When a neutral Cd vacancy (V_Cd) in tetragonal KCdSb (P4/nmm) (24-atom cell) is calculated with DFT (PBEsol) (remark: doubtful: the moment doesn't fit the electron count, so bands are partly filled on this k-mesh), the calculated gap between filled and empty levels is 0.000 eV. We ran DFT (PBE) on a substitutional P impurity at the S site (P_S) (next to 2 Mg and 2 Zn) in orthorhombic ordered Mg0.25Zn0.75S (Pmm2) (under +3% of biaxial strain in the (001) plane, 12.5% P) (remark: doubtful: the moment doesn't fit the electron count, so bands are partly filled on this k-mesh) and found that its net spin moment of the cell is 0.651 μB and its largest spin moment on one atom is 0.166 μB. We ran DFT (PBE) on orthorhombic ordered RuP0.5As0.5 (010) (Pmc2_1) (13.0 Å film) and found that its surface energy is 1.9 J/m2. When a neutral Al vacancy (V_Al) (site 3 of 5) in rhombohedral NiCuAl5 (R3m) (28-atom cell) is calculated with DFT (PBEsol), the density of states within about 0.4 eV of the Fermi level is 0.410 states/eV per atom. When a neutral Ti vacancy (V_Ti) (site 3 of 3) in tetragonal Ti6InAlC2 (P4/mmm) (30-atom cell) is calculated with DFT (r2SCAN) (remark: doubtful: the average over energy may be far from the value at the Fermi level itself, and can even change the other way), the density of states within about 0.4 eV of the Fermi level is 0.611 states/eV per atom. When a substitutional B impurity at the C site (B_C) (next to 4 V and 2 W) in orthorhombic WVC2 (Pmm2) (25% B) is calculated with DFT (r2SCAN), the density of states within about 0.4 eV of the Fermi level is 0.590 states/eV per atom, the spin polarisation near the Fermi level is -24.80 %, the net spin moment of the cell is 1.869 μB and the largest spin moment on one atom is 0.610 μB. We ran RPBE on rhombohedral TaNb2N3 (R32) (remark: doubtful: it includes the strain energy of another functional's geometry) and found that its energy of formation is -1.0 eV/atom. When rhombohedral ordered Ta0.5Nb0.5C (10-10) (R-3m) (3.6 Å film) is calculated with DFT (PBEsol), the work function is 3.8 eV. When tetragonal Ba2S3 (110) (I4_1md) (8.3 Å film) is calculated with hybrid DFT (HSE06), the calculated smallest direct gap is 3.168 eV. When tetragonal ZrCuSiAs (100) (P4/nmm) (5.5 Å film) is calculated with DFT (PBE), the work function is 4.6 eV. We ran DFT (PBE) on monoclinic Cd6SSe2Te3 (Cm) and found that its energy of formation is -0.5 eV/atom. We ran r2SCAN+D3(BJ) on trigonal Bi3Sb3Se4S2 (P3m1) and found that its density of states within about 0.4 eV of the Fermi level is 0.151 states/eV per atom. When rhombohedral NaInSe2 (11-20) (R-3m) (7.9 Å film) is calculated with HSE06@PBE, the calculated band gap is 2.6 eV. We ran DFT (r2SCAN) on a substitutional O impurity at the C site (O_C) in tetragonal Si3C (P-4m2) (1 in 8) and found that its density of states within about 0.4 eV of the Fermi level is 0.057 states/eV per atom. When trigonal B3As2Sb (11-20) (P3m1) (3.5 Å film) is calculated with DFT (r2SCAN), the calculated smallest direct gap is 1.720 eV. We ran WC on a substitutional Sr impurity at the Ca site (Sr_Ca) in infinite-layer CaCuO2 (1 in 8) (remark: doubtful: it includes the strain energy of another functional's geometry) and found that its substitution energy is 0.3 eV.